Simulation summary

Task: estimate the r2SCAN-D4/SMD//B3LYP-D4 with 12 explicit outer waters result for the aqueous equilibrium [Al(C2H3O2)(H2O)5]²⁺ + C2H3O2⁻ ⇌ [Al(C2H3O2)2(H2O)4]⁺ + H2O (ligand, in any protonation state: acetate) (remark: the same calculation in ωB97M-V/SMD missed its lab check; the method's mean absolute error on like measurements is 1.9 log units).
Answer: decadic logarithm of the complexation constant at 25 °C 0.9